Computed values

Ti (hcp) bicrystal with a (11-25) symmetric tilt boundary, rotation axis [1-100] was studied in DFT (r2SCAN) (remark: not checked against measurements), where its work of cleaving the perfect crystal on the boundary's planes equals 4.34 J/m². a free-standing (001) film of 6 cation layers cut from polar orthorhombic (Pca21) HfO2 (polar axis c, with 1 × (NH2⁻ added on the positive face and H⁺ added on the negative face) per 26 Å² cell) was studied in r2SCAN+rVV10 (remark: not checked against measurements), where its mean cation Bader charge in cation layer 1 (counted from the polarization's positive face) equals 2.60 e, its mean cation Bader charge in cation layer 2 (counted from the polarization's positive face) equals 2.66 e, its mean cation Bader charge in cation layer 3 (counted from the polarization's positive face) equals 2.66 e, its mean cation Bader charge in cation layer 4 (counted from the polarization's positive face) equals 2.66 e, its mean cation Bader charge in cation layer 5 (counted from the polarization's positive face) equals 2.66 e and its mean cation Bader charge in cation layer 6 (counted from the polarization's positive face) equals 2.62 e. Within DFT (r2SCAN), an O atom (bonded to 1 In, 1 Ga and 1 Zn; 3.27 Å from the defect) at an O vacancy holding two H (charge +2; as one H on metal and a hydroxyl; the missing O was bonded to 1 In, 1 Ga and 1 Zn; nearest metals Ga at 2.1 Å, Zn at 2.5 Å, In at 2.7 Å, Zn at 3.3 Å and Ga at 3.5 Å) in amorphous InGaZnO_x (In/Ga/Zn molar ratio 1/3/6) (remark: such values missed their lab check; a learned potential made the glass) is found to have a quadrupole coupling C_Q of ¹⁷O of 5.08 MHz and a field-gradient asymmetry η of 0.42. Within DFT-PBEsol, He migration by the interstitial mechanism in C54 TiSi2 (Fddd) (path: the lowest for long-range travel) (remark: a rival form or path lies close; not checked against measurements) is found to have a migration barrier at a hydrostatic volume change of -1.5% of 0.328 eV, a migration barrier at a hydrostatic volume change of +1.5% of 0.303 eV, a migration barrier at -2% biaxial strain in the (001) plane of 0.319 eV, a migration barrier at +2% biaxial strain in the (001) plane of 0.268 eV, a migration barrier at -1% strain under uniaxial stress along [100] of 0.344 eV and a migration barrier at +1% strain under uniaxial stress along [100] of 0.288 eV. The reaction O-GaEt2* + H2O → O-GaEt(OH)* + C2H6 (co-reactant's ligand exchange; following O-H* + GaEt3 → O-GaEt2* + C2H6; the grafted Ga is bonded to one O and one OH of the surface) on hydroxylated wurtzite ZnO(0001) (5.6 bridging OH nm⁻²) (slab model with a 1.08 nm² lateral cell) was studied in r2SCAN+rVV10 (remark: the polar slab has an unscreened field; the saddle covers only a later part of the step), where its zero-point correction to the activation barrier (from the adsorbed state) equals -0.12 eV and its zero-point correction to the transition-state energy (relative to the separated reactants) equals 0.02 eV. Within DFT (r2SCAN), N on O's site in amorphous InGaZnO4 of low density (4.75 g/cm³) (at an O site originally bonded to Ga at 1.80 Å, Zn at 1.91 Å, Zn at 2.10 Å) (remark: a learned potential made the glass; not checked against measurements, and a related check on crystals missed; the RPA puts such levels lower in energy; one site in one model) is found to have a transition level below conduction band (+1/-1) of 0.83 eV. Within DFT (r2SCAN), a beryllium atom occupying a carbon lattice site in 4H-SiC (C(k) site, total magnetization 3 μ_B (q = +1) and 2 μ_B (q = 0)) (remark: one charge is never the lowest (negative U); the same atoms are lower as another defect; the spin is unsure; such barriers missed their lab check, and real ones can be far lower) is found to have a Marcus capture barrier (electron capture at charge +1) of 1.26 eV, a classical capture barrier from the configuration-coordinate curves (hole capture at charge 0) of 0.08 eV and a Marcus capture barrier (hole capture at charge 0) of 0.07 eV. Within r2SCAN+rVV10, phenol adsorbed on α-cristobalite SiO2(101) with 2.4 OSiMe3 and 2.4 OH per nm² (coverage 0.61 per nm², intact) (remark: distant slab atoms move, so it may depend on the cell's size; one of several forms of this termination) is found to have a deformation energy of the surface of 0.17 eV, a deformation energy of the adsorbate of 0.02 eV, an interaction energy of the deformed adsorbate and surface of -1.11 eV and a nonlocal dispersion term of the adsorption energy of -0.40 eV. Within PBEsol + defect scattering theory, Os on Ir's site in Ir (Fm-3m) (remark: spin-orbit coupling would change it) is found to have a residual resistivity in the dilute limit of 0.448 μΩ cm per at.%. An O atom (bonded to 1 In and 2 Zn; 2.26 Å from the defect) at an O vacancy holding two H (charge +2; as one H on metal and a hydroxyl; the missing O was bonded to 4 In; nearest metals In at 1.9 Å, In at 2.2 Å, In at 2.3 Å, In at 2.3 Å and Zn at 3.5 Å) in amorphous In-Zn oxide (In:Zn = 1:1) was studied in HSE06 on r2SCAN geometries (remark: such values missed their lab check; a learned potential made the glass), where its quadrupole coupling C_Q of ¹⁷O equals 4.06 MHz. the conversion of adsorbed CH3CH and adsorbed oxygen into adsorbed CH3C and adsorbed OH on Ru(10-11) was studied in rev-vdW-DF2 (remark: not checked against measurements), where its reaction energy (each species adsorbed separately) equals -0.34 eV. Within r2SCAN ΔSCF on r2SCAN+rVV10 geometries, a C atom (bonded to 3 H and Al; one of 2 alike) of intact adsorbed AlMe3 on am-Al2O3 with a surface F concentration of 7.2 at./nm² (surface concentration Γ = 0.90 nm⁻²) (remark: its lab check passed, but had no case like this; one small patch, and a learned potential made the glass; the surface is metastable, as it has a lower form; partly dissociated, with a bond stretched by over 18%; at best metastable, as a reacted form is lower; a bond of the surface opens) is found to have a core-level C 1s binding energy (from the vacuum level of the adsorbate-free surface, calibrated to one measured line) of 289.75 eV. interstitial H near the interface of nitrided SiO2 on 4H-SiC(11-20) (within amorphous SiO2, 1.5 Å off interface 2, attached to 1 N in charge state q = +1, to 1 Si in charge state q = -1) was studied in hybrid DFT (HSE06) (remark: one site in one model; the defect moves or rebonds away from this site; this method missed its lab check), where its isotropic Si-29 hyperfine coupling of the atom with the most spin (charge state 0) equals -729.1 MHz. Within hybrid DFT (HSE06), a carbon atom occupying an oxygen lattice site neighboring an aluminum atom occupying a hafnium lattice site in ZrHfO4 (No. 7) (atomically ordered alloy, global-minimum geometry for each charge state q) (remark: the supercell may bias an open shell's anisotropy; a charge isn't stable at this strain; not checked against measurements) is found to have a transition level above the valence band top at +2% biaxial strain in the (001) plane (+3/0) of 3.555 eV. The shifted antiphase boundary (APB) on the (110) plane of InAs (No. 216) (after a lateral shift from the ideal structure) was studied in PBEsol on r2SCAN geometries (remark: not checked against measurements), where its fault energy equals 474 mJ/m². An O atom (bonded to 2 In and 1 Ga; 3.27 Å from the defect) at interstitial H (charge -1; as H on metal; nearest metals In at 1.8 Å, Ga at 1.9 Å, Ga at 3.2 Å, In at 3.3 Å and Ga at 3.7 Å) in a-In-Ga-O (cation ratio In:Ga = 1:2) was studied in DFT (r2SCAN) (remark: such values missed their lab check; a learned potential made the glass; usually not the lowest form at this charge), where its quadrupole coupling C_Q of ¹⁷O equals 5.09 MHz and its field-gradient asymmetry η equals 0.22. the gas-phase dissociative electron attachment e⁻ + SbOBr → SbO + Br⁻ was studied in r2SCAN-D4//ωB97X-D3(BJ) (remark: not checked against measurements), where its thermochemical threshold energy at 0 K equals -0.35 eV. Within DFT-PBEsol, Sc,Nb-codoped polar orthorhombic ZrO2 (Pca2₁) with 12.5% Sc and 12.5% Nb on the cation sites (σ = 0, single SQS configuration, Zr24Sc4Nb4O64) (remark: not checked against measurements) is found to have a mean optical permittivity of 5.69. An iron atom occupying a boron lattice site in cubic BN (charge state +1) was studied in DFT (r2SCAN), where its on-site force constant of Fe (in any direction) equals 41.5 eV/Å². Within HSE06 on r2SCAN geometries, an extra aluminum atom in organosilicate glass (SiCOH) with one methyl group per three Si (Fermi level in the centre of the gap) (remark: not checked against measurements; the glass is a bond-switching model) is found to have a most stable charge state of 1 e. The etch step (*Si)2(*SiBr)SiBr + HCl(g) → (*Si)2SiBrCl + *SiHBr (HCl breaking the Si-Si dimer bond) on Si(100)(2×1) with two Br atoms per dimer (one on each Si) (simulation box with 1.18 nm² in-plane area) was studied in transition-state theory on rev-vdW-DF2//r2SCAN+rVV10 (remark: r2SCAN+rVV10 missed its lab check on barriers), where its log10 of the rate of crossing the barrier in s⁻¹ (from the gas at 1 Torr, per free site, 25 °C) equals -26.0, its log10 of the rate of crossing the barrier in s⁻¹ (from the gas at 1 Torr, per free site, 250 °C) equals -13.7, its log10 of the rate of crossing the barrier in s⁻¹ (from the gas at 1 Torr, per free site, 600 °C) equals -7.1, its log10 of the rate constant of crossing the barrier in s⁻¹ (from the adsorbed state, 25 °C) equals -20.8 and its log10 of the rate constant of crossing the barrier in s⁻¹ (from the adsorbed state, 250 °C) equals -7.5. The etch step (*NH)2(*O)Si(OH) + HF(g) → (*NH)(*O)SiF(OH) + *NH2 (HF breaking the Si-N back bond, with a neighbouring group of the surface as the proton's relay) on amorphous Si2N2O surface bearing 1.7 NH2 groups, 3.4 OH groups and 3.4 NH groups per square nanometer (central Si with r(Si–O) = 1.62, 1.66 Å and r(Si–N) = 1.70, 1.73 Å before reaction, scissile bond 1.70 Å, A_cell = 1.18 nm²) was studied in HSE06-D3(BJ)//r2SCAN+rVV10 (remark: not checked against measurements; one patch of a glass that a learned potential made; one site of one small amorphous model; the surface is metastable, as it has a lower form), where its adsorption energy before reaction (negative if bound) equals -0.82 eV and its reaction energy (from the separated reactants to the product, at the best site found) equals -1.10 eV. The etch step (*Si)2SiF2 + HF(g) → (*Si)SiF3 + *SiH (HF breaking the Si-Si back bond; once the site has reacted with 1 F2) on F/Si0.5Ge0.5(100)-(2×1) at a coverage of one F on each dimer atom (attack on the 2.34 Å bond of Si, initial distances to F, F, Si and Si of 1.59, 1.59, 2.33 and 2.34 Å respectively, 1.22 nm² slab cell) was studied in transition-state theory on r2SCAN+rVV10 (remark: this method missed its lab check on barriers; one random arrangement of the alloy), where its log10 of the rate of crossing the barrier in s⁻¹ (from the gas at 1 Torr, per free site, 25 °C) equals -13.0, its log10 of the rate of crossing the barrier in s⁻¹ (from the gas at 1 Torr, per free site, 250 °C) equals -6.4, its log10 of the rate of crossing the barrier in s⁻¹ (from the gas at 1 Torr, per free site, 600 °C) equals -2.8, its log10 of the rate constant of crossing the barrier in s⁻¹ (from the adsorbed state, 25 °C) equals -11.7, its log10 of the rate constant of crossing the barrier in s⁻¹ (from the adsorbed state, 250 °C) equals -1.6 and its log10 of the rate constant of crossing the barrier in s⁻¹ (from the adsorbed state, 600 °C) equals 3.8. Within r2SCAN+rVV10//rev-vdW-DF2, the O(ads) layer on Ni/Si-terminated NiSi(010) (unit cell with b < a < c) (slab area 1.16 × 10⁻¹⁴ cm² per cell) (remark: not checked against measurements; the surface itself rearranges; may be too high, as it was run without spin) is found to have a mean formation energy per adsorbate (6.9 per nm², against O2(g)) of -3.76 eV, a mean formation energy per adsorbate (10.4 per nm², against O2(g)) of -3.75 eV, a mean formation energy per adsorbate (11.3 per nm², against O2(g)) of -3.69 eV, a mean formation energy per adsorbate (12.1 per nm², against O2(g)) of -3.65 eV and a mean formation energy per adsorbate (13.9 per nm², against O2(g)) of -3.58 eV.